Computed values

With r2SCAN meta-GGA, we obtain for ScMgRu (#63) an absolute value of the nuclear quadrupole coupling constant of magnesium of 4.46 MHz, a position of the highest-frequency peak in the magnesium NQR spectrum of 1.19 MHz, a V_zz(Ru) of 5.64 ×10²¹ V/m², an asymmetry parameter η of the Ru EFG tensor of 0.46, an absolute value of the nuclear quadrupole coupling constant of ruthenium of 62.7 MHz and a position of the highest-frequency peak in the ruthenium NQR spectrum of 18.1 MHz.
Calculations on Ta2PtSe6 (C2/m) with r²SCAN+rVV10 yield a density of states at the Fermi energy including spin-orbit interaction of 0.16 per eV per atom.